| Formula | Space group | Theory | Computed bandgap [eV] |
|---|---|---|---|
| Y3Si2N3O4 | I-4m2 | HISS+SOC | 3.39 |
| Bi7AsS12 | Pm | HSE06+D3(BJ) | 1.81 |